At the HSEsol level, ZrRh5 in P2/m shows a DOS near EF (about ±0.4 eV) of 0.702 states/eV per atom.

According to N12, Sr3Ca3Pt3Ag2Au in C2, #5 (+2.4% (100) biaxial strain) has a DOS near EF (about ±0.4 eV) of 0.429 states/eV per atom, a strain energy of 8.182 meV per atom and a ⟨σ∥⟩ (tension positive) of 2.093 GPa.

At the LAK level, CdPbGeO4 in Pmc21, #26 (+1.6% (100) biaxial strain) shows a DOS near EF (about ±0.4 eV) of 0.104 states/eV per atom.

At the DFT-HSE06 level, InGa2AsNSb in P1, #1 shows a DOS near EF (about ±0.4 eV) of 0.048 states/eV per atom.

At the TM level, ScNi2In in Immm, #71 shows a DOS near EF (about ±0.4 eV) of 0.677 states/eV per atom.

At the DFT-PBEsol level, CrRu2Pb in R-3m, #166 shows a DOS near EF (about ±0.4 eV) of 0.553 states/eV per atom, a modulus of rigidity (Hill average) of 94.71 GPa, a Young's modulus (Voigt–Reuss–Hill average) of 247.4 GPa, a c11 of 351.9 GPa, a c12 of 152.0 GPa and a c13 of 134.3 GPa.

According to r²SCAN+D3(BJ), ordered ZrS0.5TeSe0.5 in Cm, #8 has a DOS near EF (about ±0.4 eV) of 0.131 states/eV per atom and an excess enthalpy over a mechanical mixture of Cm Zr2SSe3 and Cm Zr2STe3 of -2.966 meV per atom.

According to DFT-HSE06, SrCo3AlGa in P63/mmc, #194 has a DOS near EF (about ±0.4 eV) of 0.288 states/eV per atom, a spin polarisation of the electronic states near the Fermi level of 51.38 % and a maximum spin magnetic moment on a single atom of 1.873 Bohr magnetons.

According to DFT-PBEsol, Zr2TaRu6Sn3 in Cmmm, #65 has a DOS near EF (about ±0.4 eV) of 0.519 states/eV per atom.

According to DFT-PBEsol, W2Mn3CoGa2 in I4mm, #107 has a DOS near EF (about ±0.4 eV) of 0.635 states/eV per atom, a modulus of rigidity (Hill average) of 114.8 GPa, a Young's modulus (Voigt–Reuss–Hill average) of 298.5 GPa, a highest Γ-point phonon frequency of the simulation cell of 313.4 1/cm, a polycrystalline Poisson's ratio ν (Hill average) of 0.300 and a vL (polycrystal) of 5.737 km s⁻¹.

At the r²SCAN-L level, Ag4Sn in I4/m, #87 shows a DOS near EF (about ±0.4 eV) of 0.280 states/eV per atom.

At the r²SCAN+rVV10 level, ZrTa3Si4Te4 in I4mm shows a DOS near EF (about ±0.4 eV) of 0.354 states/eV per atom and an excess enthalpy over a mechanical mixture of P4/nmm TaSiTe and P4/nmm ZrSiTe of 7.856 meV per atom.

At the DFT-r2SCAN level, Gd6Ga2CO in Fm-3m, #225 shows a DOS near EF (about ±0.4 eV) of 0.321 states/eV per atom, a spin polarisation of the electronic states near the Fermi level of 28.43 %, a modulus of rigidity (Hill average) of 55.93 GPa, a Young's modulus (Voigt–Reuss–Hill average) of 136.5 GPa, a highest Γ-point phonon frequency of the simulation cell of 434.4 1/cm and a maximum spin magnetic moment on a single atom of 7.084 Bohr magnetons.

According to PBEsol+SOC, NiMo3Se8 in R-3, #148 (remark: doubtful) has a DOS near EF (about ±0.4 eV) of 0.578 states/eV per atom, a maximum spin magnetic moment on a single atom of 1.392 Bohr magnetons and a maximum absolute local orbital moment of 0.062 Bohr magnetons.

According to DFT-r2SCAN, CuIn2 in Fm-3m, #225 has a DOS near EF (about ±0.4 eV) of 0.315 states/eV per atom and a highest Γ-point phonon frequency of the simulation cell of 169.9 1/cm.

According to SCAN, silicon ditelluride in Fd-3m, #227 (remark: doubtful) has a DOS near EF (about ±0.4 eV) of 0.504 states/eV per atom.

At the rev-vdW-DF2 level, Ca2Rh6GaSnGe2 in P-6m2, #187 shows a DOS near EF (about ±0.4 eV) of 0.532 states/eV per atom.

According to DFT-r2SCAN, Zr2Ta3Al in Cmmm, #65 has a DOS near EF (about ±0.4 eV) of 1.108 states/eV per atom and a highest Γ-point phonon frequency of the simulation cell of 312.4 1/cm.

At the DFT-r2SCAN level, MnFe in P4/mmm, #123 shows a DOS near EF (about ±0.4 eV) of 1.460 states/eV per atom, a modulus of rigidity (Hill average) of 163.6 GPa, a Young's modulus (Voigt–Reuss–Hill average) of 418.2 GPa, a polycrystalline Poisson's ratio ν (Hill average) of 0.278, a vL (polycrystal) of 7.671 km s⁻¹ and a transverse sound velocity vt of the polycrystalline aggregate of 4.253 km s⁻¹.

According to HSEsol, TaMnRh2 in P4/mmm, #123 (remark: doubtful: it relaxed to a cell whose proportions differ from the given one's by over 8%) has a DOS near EF (about ±0.4 eV) of 0.345 states/eV per atom, a spin polarisation of the electronic states near the Fermi level of -70.27 %, a highest Γ-point phonon frequency of the simulation cell of 264.6 1/cm and a maximum spin magnetic moment on a single atom of 4.092 Bohr magnetons.

According to DFT (LDA), Pt2Rh3Au4 in Fmm2 (remark: doubtful) has a DOS near EF (about ±0.4 eV) of 1.383 states/eV per atom.

At the vdW-DF3-opt1 level, WReSSe3 in Pmn21, #31 shows a DOS near EF (about ±0.4 eV) of 0.365 states/eV per atom.

At the AM05 level, Ta2Nb2Fe in I4/mmm, #139 shows a DOS near EF (about ±0.4 eV) of 0.869 states/eV per atom, a spin polarisation of the electronic states near the Fermi level of 3.57 % and a maximum spin magnetic moment on a single atom of 0.900 Bohr magnetons.

According to optB86b-vdW, Sc2Ru3Ir in R-3m has a DOS near EF (about ±0.4 eV) of 0.986 states/eV per atom.